{"compound": "Ta5Pd(010) surface", "space_group": "Cmmm, No. 65", "system": "13.5 Å film", "method": "BEEF-vdW", "remark": "doubtful: it includes the strain energy of another functional's geometry", "surface energy [J m⁻²]": 2.88}
{"compound": "Ir4CoAl5", "space_group": "P4/mmm", "system": "(101) surface, 11.6 Å film", "method": "r²SCAN", "remark": "doubtful", "surface energy [J m⁻²]": 3.04}